Formula & Space group & Case & Functional & Ionization energy [eV] \\
\hline
ZnSe & - & (10-10) film, ca. 10 Å thick, outermost selenium exchanged for tellurium & DFT-PBEsol & 4.85 \\
ordered InTe$_{0.5}$Se$_{0.5}$ & C2/m, no. 12 & sheet, thickness 1 layer & rev-vdW-DF2 & 5.39 \\
ordered InAs$_{0.6}$Sb$_{0.4}$(100) slab & Imm2, no. 44 & film thickness 9.0 Å & DFT-PBE & 4.75 \\
ordered InP$_{0.5}$As$_{0.5}$(110) slab & I-42d, no. 122 & film thickness 6.3 Å & DFT-PBEsol & 5.05 \\
Sn$_2$Ge$_3$S$_2$Te$_3$(010) slab & Cm, no. 8 & film thickness 4.1 Å & DFT-PBEsol & 4.81 \\
Mo$_2$WTe$_6$ & - & sheet & RPBE & 4.71 \\
InAlPAs(11-20) slab & R3m, no. 160 & film thickness 8.2 Å & DFT-HSE06 & 5.70 \\
Sc3InN4 & P21/m & (010) surface, 4.9 Å film & DFT-PBE & 3.69 \\